Within N12, CoPt3Fe2 [C2/m] is found to have an average volume per atom of 13.3 Å3/atom.
SiGeBi2Se6 [P31m] was studied in r2SCAN+rVV10 (remark: doubtful), where its CBM effective mass equals 0.17 m_0.
Within HSE06, CsLiTeCl6 [P312] (at 4 GPa) is found to have a calculated bandgap energy of 3.17 eV.
Within HSE06+D3(BJ), Ac3H3I2ClBr3 [Cm] is found to have a calculated bandgap energy of 4.89 eV.
AuAgLaMg [R3m] was studied in N12-SX, where its calculated bandgap energy equals 0.00 eV.
Within r2SCAN+SOC, Au2La2Mg2Si3Ge [C2] is found to have an average volume per atom of 20.2 Å3/atom.
Within HSE06, Ga4S4TeSe [Imm2] is found to have a calculated bandgap energy of 3.07 eV.
MoAs [P-6m2] (-3% uniaxial strain along [0001]) was studied in r2SCAN, where its average strain perpendicular to the loading direction equals 1.111 %.
Within r2SCAN, Cu2BaSi2N [I4/mmm] is found to have a density of states within about 0.2 eV of the Fermi energy of 0.294 states/eV per atom.
Within PBEsol, Ni5Cr [Cmmm] is found to have a density ρ of 9.133 g/cm^3, a mean NN distance of 2.433 Å, an a of 3.469 Å, a lattice constant b of 10.39 Å, a cell length c of 3.484 Å and an average Cr-site bond length (12 nearest neighbors) of 2.445 Å.
Zn2Hg2CdSe5 [I-4m2] (under biaxial strain of +1% in the (001) plane) was studied in vdW-DF-cx, where its E(ε) − E(0) equals 0.641 meV per atom and its half-trace of the in-plane stress tensor (compression negative) equals 0.387 GPa.
Ba4PCl5 [Immm] was studied in MACE-MPA-0 (machine-learned potential), where its average volume per atom equals 36.6 Å3/atom.
Within r2SCAN, GaInSbP [P4/nmm] is found to have a ΔE_f of 0.06 eV atom⁻¹.
ThLi2Br2I4 [C2/m] was studied in PET-MAD-S 1.6 (machine-learned potential), where its ΔE_f equals -1.68 eV atom⁻¹.
Within rVV10, ZrMoSe4 [Pmmn] (remark: without LO-TO splitting) is found to have an ω_max(Γ) of 272 cm^-1.
Within DD-r2SCANH, Zn4MgS2Se3 [R3m] is found to have a calculated bandgap energy of 3.18 eV.